Be₂AlAsSe₂ (Pmn2₁, #31), start: r²SCAN | GW (G0W0 from r²SCAN) | calculated energy band gap 2.55 eV
ZrRh₂P₂ (P3̄m1, #164) | r2SCAN | net magnetic moment μ 0.00 μ_B/atom
TlLuO₂ (R3̄m, #166) | r2SCAN | atomic volume 16.1 Å^3/atom
Sr₂Rh₂Ir₃B₄ (Fmmm, #69) | isotropic Eliashberg theory in r²SCAN | Tc (isotropic Migdal–Eliashberg) 0.0 K
EuHfZr₂N₄ (R3m, #160) | r2SCAN | maximum local moment m_max 6.55 μB | saturation magnetization 0.00 T | abs((N_↑ − N_↓)/(N_↑ + N_↓)) at EF 0.0 % | E(lowest non-FM order) − E(FM) -10 meV per magnetic atom
NbSiAs (P4/nmm) | PBEsol | ρel-ph (T = 300 K, lowest-resistivity direction) 34.97 μΩ·cm | ratio of the resistivity along the least conductive direction to that along the most conductive 1.39 | Ziman resistivity ρe-ph at T = 77 K 4.93 μΩ·cm | relative temperature coefficient of the electron-phonon resistivity, d(ln ρ)/dT, at 300 K 0.38 % per K | Drude scattering time τ at 300 K 27.8 fs | Drude plasma frequency ωp from PBEsol 2.14 eV
YPd₂B₂C (yttrium palladium borocarbide) (I4/mmm, #139) | isotropic Eliashberg theory in PBEsol | Tc (isotropic Migdal–Eliashberg) 20.8 K; vs experiment: superconducting temperature 23 K (approximate)
LiZr₂Pb (Fm3̄m, #225) | r2SCAN | E_f -0.06 eV per atom
MgPdCuBe (P4/nmm) | r2SCAN | ρ(300 K) for 8 nm × 8 nm wire from r2SCAN 16.0 μΩ·cm
Ba2CaAu2 (Immm) | PBE | calculated energy band gap 0.00 eV
Mg₂OF₂ (P3̄m1, #164) | HSE06 | calculated energy band gap 7.00 eV
KAlAs₂ (P4₂/ncm, #138) | r²SCAN+rVV10 | E_f -0.58 eV per atom